Q: What does DFT-HSE06 give for Co<sub>8</sub>N (Fm-3m, cubic) (under +4.5% shear between [001] and [110]) (remark: doubtful: the cells may be in different spin or electronic states, so their differences needn't come from the stated change)?
A: The magnetization M is 1.66 μ_B/atom.

Task: estimate the DFT (LDA) result for ordered Zr<sub>0.5</sub>Ti<sub>0.5</sub>Mn<sub>2</sub> (F-43m, cubic).
Answer: magnetization M 0.00 μ_B/atom

Task: estimate the DFT-PBEsol result for Al<sub>2</sub>Rh<sub>3</sub>Fe (P4/mmm, tetragonal).
Answer: magnetization M 0.68 μ_B/atom

Task: estimate the DFT-r2SCAN result for MnSr<sub>2</sub>O<sub>3</sub> (Immm, orthorhombic) ([010] axis strained uniaxially by +1%).
Answer: magnetization M 0.59 μ_B/atom